Calculated properties

Task: estimate the ωB97M-V//ωB97X-D3(BJ) result for the gas-phase dissociation Ru(C6H6)(cod)⁺ → Ru(cod)⁺ + C6H6 (cod: 1,5-cyclooctadiene) (remark: not checked against measurements).
Answer: ΔE_diss(0 K) 2.51 eV

Task: estimate the ωB97M-V//ωB97X-D3(BJ) result for the gas-phase dissociation B(allyl)Cl2⁻ → B(allyl)Cl⁻ + Cl (remark: not checked against measurements).
Answer: ΔE_diss(0 K) 3.34 eV

Q: What does ωB97M-V//ωB97X-D3(BJ) give for the gas-phase dissociation Si(NEtMe)(OMe)3⁺ → Si(NEtMe)(OMe)2⁺ + OCH3 (remark: not checked against measurements)?
A: The ΔE_diss(0 K) is 3.14 eV.

Task: estimate the ωB97M-V//ωB97X-D3(BJ) result for the gas-phase dissociation Hf(MeCp)2Me⁻ → Hf(MeCp)Me⁻ + MeCp (remark: not checked against measurements).
Answer: ΔE_diss(0 K) 4.46 eV

Q: What does ωB97M-V//ωB97X-D3(BJ) give for the gas-phase dissociation ZrF3(NMe2)⁺ → ZrF3 + NMe2⁺ (remark: not checked against measurements; a ground state's spin is unsure; the ion is taken intact, though it has a lower isomer)?
A: The ΔE_diss(0 K) is 4.21 eV.

Q: What does ωB97M-V//ωB97X-D3(BJ) give for the dissociation of Pb(OH)⁻ into Pb⁻ and OH in the gas phase (remark: not checked against measurements)?
A: The ΔE_diss(0 K) is 3.14 eV.

Q: What does ωB97M-V//ωB97X-D3(BJ) give for the gas-phase dissociation CHF2CHF2⁺ → CHF2⁺ + CHF2 (parent molecule: 1,1,2,2-tetrafluoroethane) (remark: not checked against measurements)?
A: The ΔE_diss(0 K) is 1.20 eV.

Q: What does ωB97M-V//ωB97X-D3(BJ) give for the gas-phase dissociation GeMe3(CH2Ph)⁺ → GeMe3⁺ + CH2Ph (remark: not checked against measurements)?
A: The ΔE_diss(0 K) is 1.46 eV.

Task: estimate the ωB97M-V//ωB97X-D3(BJ) result for the dissociation of GeHCl⁻ into GeH⁻ and Cl in the gas phase (remark: not checked against measurements).
Answer: ΔE_diss(0 K) 4.22 eV

Task: estimate the ωB97M-V//ωB97X-D3(BJ) result for the gas-phase dissociation SiHCl2I⁺ → SiHClI⁺ + Cl (remark: not checked against measurements).
Answer: ΔE_diss(0 K) 2.47 eV

Q: What does ωB97M-V//ωB97X-D3(BJ) give for the gas-phase dissociation InH2(NMe2)⁺ → InH(NMe2)⁺ + H (remark: not checked against measurements)?
A: The ΔE_diss(0 K) is 2.20 eV.

Task: estimate the ωB97M-V//ωB97X-D3(BJ) result for the gas-phase dissociation RuO(OH)⁺ → Ru(OH)⁺ + O (remark: not checked against measurements; unsure, as CCSD(T) disagrees).
Answer: ΔE_diss(0 K) 4.38 eV

Q: What does ωB97M-V//ωB97X-D3(BJ) give for the gas-phase dissociation SnCl2(NEtMe)⁺ → SnCl(NEtMe)⁺ + Cl (remark: not checked against measurements; the ion is at best metastable)?
A: The ΔE_diss(0 K) is 2.10 eV.

Q: What does ωB97M-V//ωB97X-D3(BJ) give for the gas-phase dissociation SeMeBr⁺ → SeBr⁺ + CH3 (remark: not checked against measurements)?
A: The ΔE_diss(0 K) is 3.04 eV.

Q: What does ωB97M-V//ωB97X-D3(BJ) give for the gas-phase Br-loss channel [InClBr₂]⁺ → [InClBr]⁺ + Br (remark: not checked against measurements)?
A: The ΔE_diss(0 K) is 0.73 eV.

Q: What does ωB97M-V//ωB97X-D3(BJ) give for the gas-phase dissociation SiMe(NCO)⁺ → Si(NCO)⁺ + CH3 (remark: not checked against measurements)?
A: The ΔE_diss(0 K) is 1.61 eV.

Q: What does ωB97M-V//ωB97X-D3(BJ) give for the gas-phase dissociation SiH(OMe)2⁻ → SiH(OMe) + OCH3⁻ (remark: not checked against measurements)?
A: The ΔE_diss(0 K) is 3.05 eV.

Q: What does ωB97M-V//ωB97X-D3(BJ) give for the gas-phase dissociation Ge(tBu)Cl3⁻ → GeCl3 + tBu⁻ (remark: not checked against measurements)?
A: The ΔE_diss(0 K) is 4.48 eV.

Q: What does ωB97M-V//ωB97X-D3(BJ) give for the gas-phase dissociation GaF2(NH2)⁺ → GaF(NH2) + F⁺ (remark: not checked against measurements)?
A: The ΔE_diss(0 K) is 12.50 eV.

Task: estimate the ωB97M-V//ωB97X-D3(BJ) result for the gas-phase dissociation GaF3(NCMe)⁻ → GaF2(NCMe)⁻ (as loosely held pieces) + F (NCMe: acetonitrile) (remark: not checked against measurements).
Answer: ΔE_diss(0 K) 3.74 eV

Task: estimate the ωB97M-V//ωB97X-D3(BJ) result for the gas-phase dissociation InMe2(OSiH3)⁻ → InMe(OSiH3)⁻ + CH3 (remark: not checked against measurements).
Answer: ΔE_diss(0 K) 1.40 eV

Q: What does ωB97M-V//ωB97X-D3(BJ) give for Sn(NH₂)₃⁺ → Sn(NH₂)₂⁺ + NH₂ (gas phase) (remark: not checked against measurements; a structure keeps a stray imaginary mode)?
A: The ΔE_diss(0 K) is 3.16 eV.

Q: What does ωB97M-V//ωB97X-D3(BJ) give for the gas-phase dissociation Zn(OH)(acac)⁻ → Zn(acac)⁻ + OH (acac: acetylacetonato) (remark: not checked against measurements)?
A: The ΔE_diss(0 K) is 3.15 eV.

Task: estimate the ωB97M-V//ωB97X-D3(BJ) result for the gas-phase dissociation ZnMe(NSi2H6)⁻ → Zn(NSi2H6) + CH3⁻ (remark: not checked against measurements).
Answer: ΔE_diss(0 K) 3.38 eV